DFT results

Compound, Space group, System, Functional, Result
TiV2Ir, F-43m, -, r²SCAN, lattice constant a 6.058 Å; density 10.22 g/cm³; mean distance to the nearest neighbour 2.623 Å; shortest distance between two atoms 2.623 Å
rhombohedral BaBiO3, R-3, "Mg substituting for Bi (site 1 of 2), 25% Mg", r²SCAN, calculated widest gap near the Fermi level 0.979 eV; calculated gap between filled and empty levels 0.000 eV
Zr4FeCu3, P4/mmm, "(110) surface, 11.3 Å film", GGA-PBEsol, mean distance to the nearest neighbour 2.659 Å; distance between the film's outermost nuclei 9.112 Å; shortest distance between two atoms 2.497 Å
TiNi3Zn2, P-3m1, "(10-10) surface plane, 3.5 Å film", r²SCAN, surface energy 2.02 J/m2